zinc-blende boron monoarsenide, Mn in an interstitial position / r2SCAN with HSE06 band edges (remark: a lower state may be missing) / 0–0 transition energy for electron capture starting from charge state +1 1.00 eV / Franck-Condon shift dFC for capture of an electron by a center of charge +1 0.07 eV / free-to-bound emission linewidth at 300 K (electron capture in charge state +1) 0.14 eV
magnesium aluminum oxide spinel, substitutional Re impurity at the Al site / DD-RSH-CAM / zero-phonon line for hole capture in charge state 0 6.07 eV / dFC (hole capture, initial charge state 0) 1.19 eV / avg. phonon energy (h⁺ capture at q = 0) 86 meV / HR factor S, lower limit (h⁺ capture, charge state 0) 13.9 / classical nonradiative hole-trapping barrier (defect charge 0 before capture) 4.98 eV / PL band maximum ħω_max for radiative capture of a VBM hole in charge state 0 4.88 eV